Calculations on Cr on V's site in V2N in P-31m with r2SCAN meta-GGA yield a partial charge on chromium from Bader analysis of 0.62 e, a Cr magnetic moment of 1.66 Bohr magnetons, a defect relaxation volume of -0.4 Å3 and a d_min(Cr-N) of 1.95 angstrom.
With r2SCAN ΔSCF on r2SCAN+rVV10 geometries, we obtain for a C atom (bonded to H, 2 C and La; one of 15 alike) of intact adsorbed LaCp3 on hydroxylated α-Al2O3(0001), with 15.3 bridging OH per nm² (coverage 0.73 per nm²) (remark: not checked against measurements; less sure, as electrons probably drifted into a level that the hole pulls down) a core-level C 1s binding-energy shift (relative to C bonded to H, 2 C and La in gaseous LaCp3) of -1.43 eV and a final-state (screening) part of the C 1s shift (relative to C bonded to H, 2 C and La in gaseous LaCp3) of -0.72 eV.
Calculations on SiH₃N(CH₃)₂ adsorption on CoSi(100) terminated by both Co and Si, bearing 1.9 preadsorbed ethylcyclopentadienyl ligands per nm² (lateral cell area: 1.56 nm²) with RPBE//rev-vdW-DF2 (remark: the same calculation in rev-vdW-DF2 missed its lab check on clean surfaces; an adsorbed state may be short-lived; it may split as it lands; the clean surface's cell may differ in width) yield a change in adsorption energy relative to the clean surface (positive = weaker binding) of 0.77 eV.
Calculations on the V_Si–Oᵢ complex in tetragonal Pt₂Si (diplatinum silicide) in I4/mmm, tetragonal (in a hole beside the vacant site) with r2SCAN + defect scattering theory (remark: not checked against measurements) yield an isotropic average of the dilute-limit defect resistivity per at.% of 24.3 μΩ cm per at.%, an a-axis residual resistivity per atomic percent in the dilute limit of 30.7 μΩ cm per at.% and a specific residual resistivity along the c axis (dilute limit) of 11.4 μΩ cm per at.%.
Calculations on a P vacancy near the interface of HfO2 on In-terminated InP(001) (8.0 Å into the InP from interface 1, the upper cation-terminated (001) face of InP against HfO2, at a site bonded to 4 In) with HSE06 hybrid DFT (remark: one site in one model) yield a total spin magnetisation in charge state -1 of 0.00 Bohr magnetons and a nearest In–In spacing across the vacancy for q = -1 of 3.06 angstrom.
Calculations on the Se_Si–Se_Si complex in Si (silicon) (charge +1, spin 1/2, about D3d symmetry, nucleus: Se with 3 Si at 2.40 Å, part of the defect, 2.4 Å from the atom with the most spin, mean of 2 alike) with r2SCAN on HSE06 geometries (remark: probably depends on the cell's size; sensitive to the k-mesh) yield a Voronoi spin population of the atom of 0.013 electrons.
With a mean-field microkinetic model on rev-vdW-DF2 (worse than guessing on published processes), we obtain for thermal ALD of Ni₂Si on Ni-terminated δ-Ni₂Si(100) (axes b < a < c) from NiCp(NO), then Si₃H₈ (doses: 10 Pa for 2 s then 100 Pa for 10 s, with 5 s purges) (remark: this model missed its lab check; the precursor already loosens a ligand as it lands; the model has no sink for the precursor's carbon, so any that stays limits growth; saturation is unsure, as dense layers rebuild the surface; no growth of Ni2Si, with solid C favoured; that may be false, as this functional puts deposition too far uphill; a gap in growth may be false, as a full layer can jam in the model) a net Si atom uptake per ALD cycle at 400 °C of 0.0079 atoms/nm².
Calculations on an O atom (bonded to 1 In and 2 Ga; 3.89 Å from the defect) at an O vacancy holding one H (charge -1; as H on metal; the missing O was bonded to 1 In, 1 Ga and 1 Zn; nearest metals Ga at 1.5 Å, In at 1.9 Å, Zn at 2.4 Å, Ga at 3.4 Å and Ga at 3.6 Å) in In-Ga-Zn oxide (amorphous, 2:1:1 metal atomic ratio) with LAK on r2SCAN geometries (remark: such values missed their lab check; a learned potential made the glass; it may ionize in a larger cell; metals trap two of the electrons, and in HSE06 such forms are almost never as stable as charge +1) yield an oxygen-17 quadrupolar coupling C_Q of 4.78 MHz.